First-principles data

Formula & Space group & Case & Method & Result \\
\hline
cubic V$_{6}$IrSn & Pm$\bar{3}$ & - & DFT (r2SCAN) & mean atomic volume 14.2 Å3/atom \\
rosiaite (lead metaantimonate) & - & - & hybrid DFT (HSE06) & N$_{v}$*K* (electrons, HSE06) 1; smallest principal electron effective mass (HSE06) 0.37 m₀; HSE06 conduction-band effective mass in the heavy-mass direction 0.54 m₀; minimum vertical separation between the two lowest conduction bands near the CBM (HSE06) 2.03 eV; assured n-type complexity factor calculated with the HSE06 hybrid functional 1; assured DOS mass m$_{d}$* for electrons from HSE06 0.41 m₀ \\
tetragonal K$_{3}$Sr$_{2}$Ca$_{2}$Bi$_{3}$F$_{20}$(116) surface & I4$_{1}$/amd & - & DFT (r2SCAN) & surface formation energy 0.38 J/m^2 \\
triclinic BaZn$_{3}$(NH$_{2}$)$_{3}$ClF$_{4}$ & P1 & - & DFT (r2SCAN) & density 3.44 g cm⁻³; E$_{hull}$ (compound itself excluded from the hull) 77 meV per atom; atomisation energy per atom 3.62 eV atom⁻¹ \\
tetragonal CsNdIr$_{4}$Si$_{4}$ & P4/nmm & - & DFT (r2SCAN) & density 9.28 g cm⁻³; E$_{hull}$ (compound itself excluded from the hull) 41 meV per atom; electronic density of states at the Fermi level N(E$_{F}$) 0.33 per eV per atom \\
rhombohedral thallium trichloride(11$\bar{2}$6) surface & R$\bar{3}$c & - & HSE06, with the vacuum from r2SCAN+rVV10 & ionization energy (HSE06) 8.86 eV; hybrid-functional (HSE06) electron affinity at the most stable facet 6.88 eV \\
trigonal Zn$_{4}$Ta$_{2}$O$_{9}$ & P$\bar{3}$c1 & - & DFT (r2SCAN) & bulk modulus B$_{0}$ 178 GPa \\
orthorhombic Zr$_{3}$BeSi$_{3}$ & Cmcm & - & DFT (r2SCAN) & rigidity modulus 103 GPa; modulus of elasticity 251 GPa \\
tetragonal CrFeSn$_{4}$ & I422 & - & DFT (r2SCAN) & mean atomic volume 20.1 Å3/atom \\
orthorhombic beryllium silicon nitride & - & interstitial beryllium & the study of a defect (r2SCAN, against HSE06's band edges) & defect formation energy for a midgap Fermi level, minimized over the allowed atomic chemical potentials 4.01 eV; interstitial E$_{f}$ at E$_{F}$ = E$_{g}$/2 (elemental chemical potential) 3.77 eV \\
trigonal KZr$_{10}$O$_{2}$N$_{9}$ & P$\bar{3}$m1 & - & DFT (r2SCAN) & formation energy from the elements -2.08 eV atom⁻¹ \\
tetragonal CsNa$_{2}$VS$_{4}$ & I$\bar{4}$2m & - & DFT (r2SCAN) & net magnetic moment μ 0.00 μB/atom \\
AcSCl & F-43m & - & DFT (r2SCAN) & temperature derivative of the energy gap near 300 K at constant lattice parameters, from r2SCAN lattice dynamics -1.134 meV/K \\
trigonal BaScPt$_{3}$ & P$\bar{3}$m1 & - & r2SCAN+rVV10 & formation energy from the elements -0.90 eV atom⁻¹ \\
trigonal YAl$_{2}$Ge$_{2}$(01$\bar{1}$3) surface & P$\bar{3}$m1 & - & DFT (r2SCAN) & surface formation energy 0.75 J/m^2 \\
SrPtTe & P213 & - & r2SCAN+rVV10 & density 8.23 g cm⁻³; E$_{hull}$ (compound itself excluded from the hull) 298 meV per atom; atomisation energy per atom 4.59 eV atom⁻¹ \\
orthorhombic Hf$_{2}$ZrN$_{4}$ & Cmcm & - & DFT (r2SCAN) & density 9.99 g cm⁻³; E$_{hull}$ (compound itself excluded from the hull) -5 meV per atom; atomisation energy per atom 7.22 eV atom⁻¹ \\
trigonal Pb$_{2}$MgSe$_{3}$ & P$\bar{3}$m1 & - & an optimally tuned hybrid (PBE-based) & SR exact-exchange weight from optimal tuning 23.4 %; Wannier spread Ω of the orbital used for tuning 5.04 Å² \\
monoclinic B$_{6}$AsP$_{5}$ & C2 & - & DFT (r2SCAN) & net magnetic moment μ 0.00 μB/atom \\
monoclinic Ta$_{2}$TeSe$_{2}$ & P2$_{1}$/m & - & DFT (r2SCAN) & bulk modulus B$_{0}$ 73 GPa \\
CsSc13Ti6Se10S22 & P2/m & - & DFT (PBEsol) & theoretical band gap E$_{g}$ 0.42 eV \\
trigonal LuAgS$_{2}$(10$\bar{1}$2) surface & P3m1 & - & DFT (r2SCAN) & surface formation energy 0.52 J/m^2 \\
Ga23Ge2As12P11 & P3m1 & no spin & hybrid DFT (HSE06) & formation energy from the elements -0.43 eV atom⁻¹ \\
orthorhombic Re$_{2}$P(210) surface & Pnma & - & DFT (r2SCAN) & surface formation energy 2.47 J/m^2 \\